Calculated properties

* glassy InGaZnO$_4$, Ga atom (bonded to 5 O; 3.44 Å from the defect) at an O vacancy holding one H (charge -1; as H on metal; the missing O was bonded to 1 In, 2 Ga and 1 Zn; nearest metals Ga at 1.5 Å, Zn at 1.7 Å, In at 2.4 Å, Ga at 2.5 Å and Ga at 2.9 Å): r2SCAN (remark: such values missed their lab check; a learned potential made the glass; it may ionize in a larger cell; metals trap two of the electrons, and in HSE06 such forms are almost never as stable as charge +1; the sign means little, as η is near 1) quadrupole coupling C_Q of ⁷¹Ga -14.7 MHz, field-gradient asymmetry η 0.93
* Si, substitutional S next to substitutional Ga, charge 0, spin 1/2, about C3v symmetry, nucleus: Si with 4 Si at 2.36 Å, 4.5 Å from the atom with the most spin, mean of 3 alike: HSE06 (remark: probably depends on the cell's size; the isotropic part lacks core polarization) isotropic ²⁹Si hyperfine coupling a -8.36 MHz, axial ²⁹Si hyperfine coupling b (A∥ = a + 2b) 0.06 MHz
* non-crystalline In-Zn oxide of metal composition In:Zn = 1:5, O atom (neighbours Zn at 1.92 Å (which has 4 O), Zn at 1.94 Å (4 O), Zn at 1.96 Å (4 O), Zn at 2.02 Å (4 O)), non-defective cell, melt-quench realization 2, spectrum broadened by 1 eV, photon energies calibrated using the experimental ZnO peak: LAK with a full core hole on r2SCAN geometries (remark: not checked against measurements; a learned potential made the glass) peak cross-section of the O K-edge absorption (1st of 2 peaks) 1.04 Mb, peak cross-section of the O K-edge absorption (2nd of 2 peaks) 0.91 Mb
* Ge (space group Fd-3m), N_Ge at the perfect screw dislocation, Burgers vector 1/2⟨110⟩, line along ⟨110⟩, core structure: glide set, reconstructed with a double period, one defect per 16.1 Å of line: r2SCAN distance from N to its nearest atom (in the bulk, charge -1) 1.94 Å, Löwdin charge of N (in the bulk, charge -1) -0.76 e
* CH$_3$CH$_2$CH$_3$* → CH$_3$CH$_2$CH$_2$* + H*, Al/Cu-terminated θ-CuAl$_2$(101): harmonic transition-state theory on RPBE//rev-vdW-DF2 (remark: the reactant is unbound in this method, so this means little) log10 of the forward rate constant in s⁻¹ (200 °C) -6.5, log10 of the forward rate constant in s⁻¹ (300 °C) -3.4, log10 of the forward rate constant in s⁻¹ (400 °C) -1.2
* Ru(Me-amd)2(CO)2 adsorbed on Al-terminated RuAl(100) precovered with 22.3 Ru per nm², 1.61 nm² cell, Me-amd: N,N'-dimethylacetamidinate: rev-vdW-DF2 (remark: an adsorbed state may be short-lived; the search may have missed a lower arrangement of the layer) shortest bond from adsorbate Ru to surface Ru 2.81 Å, shortest bond from adsorbate N to surface Ru 2.03 Å, shortest bond from adsorbate C to surface Ru 2.00 Å, longest Ru-N bond length within the adsorbate 2.24 Å, longest C-N bond length within the adsorbate 1.49 Å, longest Ru-C bond length within the adsorbate 2.29 Å
* ordered AlSb$_{0.5}$As$_{0.5}$ (space group P-4m2), Pd interstitial, chemically ordered alloy, growth conditions giving the lowest formation energy, Δμ(Pd) = -1.36 eV with respect to elemental Pd: r2SCAN+rVV10 with HSE06 band edges (remark: a lower state may be missing; not checked against measurements) formation energy with Fermi level at valence band top (charge +2) 1.53 eV, formation energy with Fermi level at valence band top (charge +1) 1.50 eV, formation energy with Fermi level at valence band top (charge 0) 1.88 eV, formation energy with Fermi level in mid gap 1.88 eV
* bare (010)-oriented β-Ga$_2$O$_3$ surface, Hf atom (in Cl3Hf; bonded to 3 Cl, and to 3 O of the surface) of reacted HfCl4 (split into Cl3Hf (on Ga and O) and Cl (on Ga)), surface coverage 0.73 nm⁻²: r2SCAN on r2SCAN+rVV10 geometries (remark: the surface is metastable, as it has a lower form; other products may be lower) Bader charge of Hf (ground state) 2.50 e, Bader charge of Hf (with the core hole, counting its charge) 2.57 e, adsorbate's gain of Bader electrons with the core hole (which overstates the charge transfer) 0.53
* reaction AlCpCl2* → AlCl2* + (Cp)* on Al-terminated NiAl(100): harmonic transition-state theory on RPBE//rev-vdW-DF2 log10 of the backward rate constant in s⁻¹ (300 °C, per site at unit coverages) 6.7, log10 of the reaction probability per collision from the gas (300 °C) 0.0
* lanthanum and tantalum co-doped Hf$_{0.5}$Zr$_{0.5}$O$_2$, antipolar orthorhombic phase (Pbca), at 6.25% and 6.25% of cation sites, respectively, Hf$_{14}$Zr$_{14}$La$_2$Ta$_2$O$_{64}$ SQS supercell, one configuration, matched to the polar phase's (001) plane at 0% biaxial strain, own lowest-energy orientation: r2SCAN+rVV10 effective coordination number of Ta 6.8, mean bond length of Ta 2.053 Å, effective coordination number of O 3.3, mean bond length of O 2.140 Å
* pristine (110) surface of rutile GeO$_2$, ordered monolayer of the thiol C18H38S (R-SH → RS* + H*, R = octadecyl, H* on a surface anion): optB88-vdW on rev-vdW-DF2 geometries (remark: not checked against measurements; sensitive to the slab's thickness; a small difference, which magnifies errors) reaction energy per added molecule (on going from 2.80 to 3.74 per nm², negative if favourable) -2.7 eV
* α-Al2O3 (space group R-3c), Zn on Al's site next to interstitial H, charge +2, spin 1, about C1 symmetry, nucleus: Al with 6 O at 1.82 to 2.00 Å, 3.25 Å from the atom with the most spin: HSE06 (remark: the isotropic part lacks core polarization) principal ²⁷Al hyperfine value (smallest in size) -11.7 MHz, principal ²⁷Al hyperfine value (middle in size) -13.2 MHz, principal ²⁷Al hyperfine value (largest in size) -13.8 MHz
* non-crystalline SiC hydrogenated to 42 at.% H (cell formula Si$_{40}$C$_{44}$H$_{60}$), reaction Si-C + HCl → Si-Cl + H-C of one molecule with one Si-C bond, final state for a typical Si–C bond (1.95 Å), Si coordinated by 1 H and 3 C, leaving C coordinated by 4 Si, angles to the bond 108°, 109° and 110°: r2SCAN+rVV10 (remark: the glass is a bond-switching model) distance from the attacked Si to the leaving C 3.44 Å, distance from the attacked Si to the molecule's Cl 2.09 Å, distance from the molecule's Cl to the transferred H 5.46 Å, distance from the leaving C to the transferred H 1.10 Å
* parallel bilayer of CdCl2 midway between AbC AbC and AbC BcA stacking, registry given bottom first, anions in caps: optB86b-vdW (remark: not checked against measurements) energy relative to AbC AbC stacking 13.90 meV per unit cell, interlayer spacing between the facing atomic planes 3.076 Å
* bare 4H-SiC(11-20), etch step XeF2(g) → F (on 1 Si) + XeF (on 1 C) (XeF2 breaking its Xe-F bond), 1.07 nm² cell: ωB97M-V//r2SCAN+rVV10 (remark: not checked against measurements) reaction energy (from the separated reactants to the product) -4.14 eV
* amorphous oxide with a metal composition of In:Ga:Zn = 1:3:2, O atom (bonded to 2 In and 2 Ga at 1.90 to 2.47 Å), pristine, quenched model 6: r2SCAN with semicore states (remark: such values missed their lab check; a learned potential made the glass) quadrupole coupling C_Q of ¹⁷O -3.31 MHz